Fe₂RbS₃ in No. 63 by r²SCAN -> density of states N(E) averaged over approximately EF ± 0.4 eV 0.571 states/eV per atom, electron spin polarization in an energy window around EF 45.13 %, largest atomic spin magnetic moment 2.275 Bohr magnetons
MnFeP2 in Cc by AM05 -> density of states N(E) averaged over approximately EF ± 0.4 eV 0.744 states/eV per atom, electron spin polarization in an energy window around EF -23.84 %, largest atomic spin magnetic moment 1.063 Bohr magnetons